Calculated properties

cubic zinc-blende AlN with 8.33% of the cations substituted by La, fully relaxed Al44La4N48 supercell, one special quasi-random structure by r2SCAN+rVV10 (remark: not checked against measurements) -> lattice constant a 4.462 angstrom
ClF3 adsorbed on bare Rh(111), coverage 1.01 per nm², reacted: split into Cl (on Rh) and 3 × F (on Rh), 3 Cl-F bonds opened by r2SCAN+rVV10 -> Σq_Bader over the original adsorbate atoms -2.28 e, ΔΦ_ads 0.51 eV
amorphous SiO2 with 4.1 OH per nm², reaction [C2H3O2]* + Ta(NMe2)5 → NMe2* + [C2H3O2]Ta(NMe2)4 (Ta(NMe2)5 = pentakis(dimethylamido)tantalum) at a full inhibitor layer of acetic acid (bound by AcOH + OH* → C2H3O2* + H2O; 3.4 per nm²), 1.45 nm² cell by optB88-vdW//r2SCAN+rVV10 (remark: not checked against measurements; one patch of a glass that a learned potential made; the slab has a lower form) -> ΔE, separated reactants → adsorbed products -1.84 eV, energy of the separated products relative to the separated reactants -0.79 eV
MgCl2(10-14), reaction Mg(NMe2)* + Cl* + HNMe2(g) → Mg(NMe2)2* + HCl(g) at a top Mg atom (originally bonded to 5 Cl), 1.56 nm² cell by r2SCAN+rVV10 (remark: not checked against measurements) -> reaction energy of the ligand's uptake 1.33 eV
wurtzite GaN [P63mc], Mn on Ga's site next to a vacancy of Ga, net spin 3 μB at charge -2 and 4 μB at charge -3 by DD-r2SCAN + one-dimensional multiphonon theory with HSE06 coupling (remark: such values missed their lab check badly, and real capture can be far faster) -> electron-capture cross section of the -2 charge state at room temperature, direct multiphonon process 9.3e-20 cm²
unsupported 6-cation-layer HfO2 (-111) slab cleaved from the monoclinic P21/c phase, bare, doped with 1 La for Hf and 1 F for O per 44 Å² cell, dopants in the outermost cation layer by PBEsol on r2SCAN+rVV10 geometries (remark: the same calculation in r2SCAN+rVV10 missed its lab check) -> segregation energy, E(La at site) − E(La at slab centre) -2.548 eV per La
gas-phase dissociative electron attachment e⁻ + SnCp(OH) → Sn(OH)⁻ + Cp by r2SCAN-D4//ωB97X-D3(BJ) (remark: not checked against measurements) -> thermochemical reaction threshold ΔE(0 K) 1.64 eV
4H-CSi [P63mc, no. 186], Cl incorporated on the C sublattice (Cl_C), 4H polytype, charge +2, spin 1/2, on the hexagonal site of C, about Cs symmetry, nucleus: C with 4 Si at 1.83 to 1.91 Å, 1.83 Å from the atom with the most spin by PBEsol on HSE06 geometries -> A_iso(¹³C) 24.1 MHz, b(¹³C) (where A∥ = a + 2b) 1.36 MHz, atomic spin population (Voronoi partitioning) 0.027 electrons
wurtzite GaN doped with 58.3% Sc on the cation sites, single-domain, fully relaxed Sc28Ga20N48 supercell, one special quasi-random structure by HSE (remark: not checked against measurements) -> piezoelectric tensor component e33 3.57 C m⁻², piezoelectric tensor component e31 -0.68 C m⁻², piezoelectric tensor component e15 -0.11 C m⁻², effective piezoelectric stress coefficient e31,f of a clamped film -4.99 C m⁻²
reaction Ni(CH2CHCH2)(Cp)* + O* → Ni(cyclo[CCHCHCHCH])(CH2CHCH2)* + OH* on Ni(111) by harmonic transition-state theory on optB88-vdW//rev-vdW-DF2 (remark: the same calculation in rev-vdW-DF2 missed its lab check on barriers; a lower minimum lies just before the saddle) -> base-10 logarithm of the per-site forward rate constant in s⁻¹ at 200 °C and unit coverages 3.0, base-10 logarithm of the per-site forward rate constant in s⁻¹ at 300 °C and unit coverages 4.7, base-10 logarithm of the per-site forward rate constant in s⁻¹ at 400 °C and unit coverages 6.0
third transition state in the aqueous cleavage of the Si-Si bond of Si(SiH3)(CH3)(OH)-SiH3 (a cluster model of silicon with carbon) by F⁻, 3 further explicit waters, etchant at 1 mol/L, associative path; at this point: H transfer by B3LYP-D4/C-PCM -> interatomic distance r(Si-Si) for the bond to the departing group 4.089 angstrom, absolute value of the imaginary frequency 982 cm^-1
Mo(110) (clean surface), reaction C5H13O2Si* + H2O → C5H14O2Si + OH* at a full inhibitor layer of trimethoxy(propyl)silane (bound by Si(nPr)(OMe)3 → SiC5H13O2* + CH2O* + ½ H2; 2.0 per nm²), 1.54 nm² periodic slab, gas held at 10 Pa by transition-state theory on r2SCAN+rVV10 (remark: this method missed its lab check on layers' densities and losses; other bonds change too) -> kB T² d ln k_des/dT for the gaseous product at 250 °C 1.46 eV, log10 of the attempt frequency for desorption of the volatile product in s⁻¹ at 250 °C 21.3, log10[k_des(product) (s⁻¹)] at 250 °C 7.3
β-phase Si3N4 (0001) surface functionalized with NH2 at 6.0 groups/nm² and NH at 6.0 groups/nm², etch step (*N)2(*NH)SnF + HF(g) → (*N)2SnF2···*NH2 (HF adding across the Sn-N back bond (to *NH); Sn in place of the reacting Si atom), simulation cell of 1.50 nm² by r2SCAN+rVV10 (remark: charges from the smooth valence density) -> net Bader charge on the atoms originating from the gas, with the products adsorbed -0.25 e
one Pt atom on free-standing monolayer h-BN with a single B vacancy, at 4% biaxial tension by RPBE on r2SCAN+rVV10 geometries (remark: the same calculation in r2SCAN+rVV10 missed its lab check) -> binding strength at the deepest site, measured from the isolated atom (positive if bound) 6.36 eV, transition-state energy for penetration relative to the free atom -5.45 eV, ΔE at the most stable site, relative to an adatom on the defect-free sheet -5.06 eV, saddle-point energy for permeation through the sheet, relative to an adatom on the pristine sheet -4.15 eV
single Sn atom on unsupported 1H-phase WSe2 monolayer with one W atom removed by r2SCAN+rVV10 (remark: not checked against measurements; assumes that the spin changes freely; leaving the opening costs more) -> through-plane migration barrier across the sheet from the deepest site 2.18 eV
SiO2 film on Si3N4, N atom (bonded to 3 Si at 1.71 to 1.77 Å; 1.7 Å from the defect's centre; 5.0 Å into the amorphous Si3N4 from the interface) at a Si dangling bond (backed by three N) (charge +1; 6.4 Å into the amorphous Si3N4 from the interface) in a stack by r2SCAN ΔSCF on HSE06 geometries (remark: atoms' shifts narrowly missed their lab check; one small model of the interface) -> N 1s chemical shift from the average binding energy in the bulk-like region of the amorphous Si3N4 in the absence of the defect 1.08 eV
Ru [P63/mmc, no. 194], interstitial carbon at the basal-plane ⟨a⟩-type edge dislocation, 1/3⟨11-20⟩(0001) slip system, line direction ξ = ⟨1-100⟩, 1 defect per 9.3 Å of line length by r2SCAN on PBEsol geometries (remark: this method missed its lab check in other metals) -> Eb to the dislocation, positive if attractive 1.81 eV
adsorbed SiCl(CH3)3 on the bare (10-10) facet of AlN, coverage 1.08 per nm², reacted: split into SiC3H9 (on Al and N) and Cl (on Al), 1 Si-Cl bond opened by rev-vdW-DF2//r2SCAN+rVV10 (remark: not checked against measurements; other products may be lower) -> energy of reactive adsorption from the gas phase, negative for exothermic adsorption -2.62 eV
Si-terminated C54-TiSi2(111) with an adlayer of CH, in-plane cell area 1.36 nm² by r2SCAN+rVV10//rev-vdW-DF2 (remark: not checked against measurements; lies above a mixture of thinner and denser layers in rev-vdW-DF2; may be too high, as it was run without spin) -> mean energy of formation per adsorbate from CH4(g) and H2(g) at 6.6 per nm² 1.34 eV
Al_W defect 4.4 Å below the W(110) surface by BEEF-vdW on rescaled rev-vdW-DF2 geometries (remark: the same calculation in rev-vdW-DF2 missed its lab check on pure metals) -> substitution energy of Al for W relative to bulk Al and bulk W 0.08 eV
RuAl [Pm-3m], in compression along [100], other stresses relaxed by r²SCAN (remark: past the first instability in r2SCAN) -> strain perpendicular to both the compression axis and [010] at 18% axial shortening 7.4 %, strain perpendicular to both the compression axis and [010] at 19% axial shortening 8.5 %
α-Al2O3 [R-3c, no. 167], Mg–vacancy complex (Mg_Al–V_Al), charge -1, spin 1/2, about C1 symmetry, nucleus: Al with 6 O at 1.82 to 2.03 Å, 1.86 Å from the atom with the most spin by HSE (remark: the ground state is unsure; the isotropic part lacks core polarization) -> isotropic hyperfine parameter a for ²⁷Al -18.8 MHz, ²⁷Al dipolar hyperfine coupling b (A∥ = a_iso + 2b) 1.31 MHz
Ir substituted at the Ta position in non-crystalline Ru37Ta37N26, average over sites by RPBE on r2SCAN geometries (remark: not checked against measurements; a learned potential made the glass; only 2 sites gave a value) -> E_sub (vs. bulk Ir and bulk Ta) 1.80 eV
the gas-phase dissociation MnMe(CO)⁺ → MnMe + CO⁺ by ωB97M-V//ωB97X-D3(BJ) (remark: not checked against measurements; unsure, as CCSD(T) disagrees; a ground state's spin is unsure) -> dissociation energy (T = 0 K) 8.48 eV
amorphous In-Zn mixed oxide with a molar In-to-Zn ratio of 1:3, Zn atom (bonded to 4 O at 1.96 to 2.03 Å) (the higher in coupling of 2 such), defect-free, melt-quenched sample 4 by r²SCAN (remark: such values missed their lab check; a learned potential made the glass) -> zinc-67 quadrupolar coupling C_Q 21.3 MHz, η (EFG) 0.42
an SnS-type monolayer of GeSe, at +1% biaxial strain, uniform polarization reversal at fixed lattice, at the transition state by r2SCAN+rVV10 (remark: not checked against measurements) -> shortest Ge–Se interatomic distance for Ge with 5 neighbours 2.47 angstrom, d_max(Ge–Se) for 5-coordinated Ge 3.44 angstrom
Y-substituted Pbca ZrO2 (antipolar orthorhombic), Y/(all cations) = 6.25%, compensating O vacancy site fraction = 1.56%, epitaxially strained to the (111) plane of the polar phase at -1% biaxial strain, in its own lowest-energy orientation, single Zr30Y2O63 SQS by r²SCAN (remark: not checked against measurements) -> energy relative to the polar orthorhombic Pca2_1 film -6.2 meV per formula unit
NiSi(010) slab with one B atom substituted at the Ni site 0.1 Å below its Ni/Si-terminated surface, indices refer to a cell with b < a < c by rev-vdW-DF2 (remark: this method missed its lab check on pure metals) -> incorporation energy of B in place of Ni (B supplied by gaseous BH3 minus 3/2 H2, removed atom added to the ferromagnetic Ni crystal) 0.51 eV, energy change on moving the impurity to this site from an equivalent site 5.0 Å below the surface -1.27 eV
e + HI → I+ + H- + e (ion-pair production, gas phase) by CCSD(T)//ωB97X-D3(BJ) (remark: not checked against measurements) -> thermochemical reaction threshold ΔE(0 K) 12.50 eV
polar orthorhombic (Pca21) Hf0.5Zr0.5O2 with Ge on 6.25% of the cation sites, (111) film at -2% biaxial strain, one quasi-random Hf15Zr15Ge2O64 cell, single domain, axis 1 the long one and 3 along the polarization as counted from fluorite by r²SCAN (remark: not checked against measurements) -> piezoelectric tensor component e33 -2.25 C m⁻², piezoelectric tensor component e31 -2.43 C m⁻², piezoelectric tensor component e32 -2.24 C m⁻², piezoelectric tensor component e15 -0.41 C m⁻², piezoelectric tensor component e24 0.99 C m⁻²
isolated system of one neutral silicon atom and one neutral silver atom, lowest-energy electronic solution found, head-on encounter, energy as ECM by scalar-relativistic Hartree-Fock (remark: not checked against measurements) -> closest-approach distance at 1 eV 1.956 angstrom, closest-approach distance at 3 eV 1.782 angstrom, closest-approach distance at 10 eV 1.524 angstrom, closest-approach distance at 30 eV 1.269 angstrom, closest-approach distance at 100 eV 1.008 angstrom, closest-approach distance at 300 eV 0.781 angstrom
ZnO [P63mc], Mg on Zn's site at the prismatic stacking fault on (11-20), with a shift of 1/2[1-101], charge 0 by r²SCAN (remark: not checked against measurements) -> segregation energy at the site closest to the fault plane (negative = bound) 0.039 eV, minimum segregation energy among sites near the fault, negative if attractive -0.016 eV